r2SCAN gives the Bi_Ga defect in GaAs (electrically neutral) a Bi–As distance to the 4 nearest As neighbors of 2.79 Å and a radial force constant kr between Bi and each of its 4 nearest As neighbours of 5.4 eV/Å².